DFT results

formula, case, method, remark, result
amorphous SiO₂ with 4.1 OH groups/nm², "C atom (in C7H6O; bonded to 3 C) of reacted benzaldehyde (inserted into a surface Si-O bond), coverage 0.69 × 10¹⁴ cm⁻²", PBEsol ΔSCF on r²SCAN+rVV10 geometries, "its lab check passed, but had no case like this; one small patch, and a learned potential made the glass; the surface is metastable, as it has a lower form; other products may be lower", BE(C 1s) relative to E_vac of the surface prior to adsorption (single-line experimental calibration) 290.33 eV
pristine Ru(0001), "C atom (bonded to 3 C and Pt) of intact adsorbed Pt(MeCp)Me3, coverage 0.99 × 10¹⁴ cm⁻²", RPBE ΔSCF on r²SCAN+rVV10 geometries, "its lab check passed, but had no case like this; partly dissociated, with a bond stretched by over 18%; at best metastable, as a reacted form is lower", "C 1s binding energy (referenced to the Fermi level, calibrated to one measured line) 284.45 eV"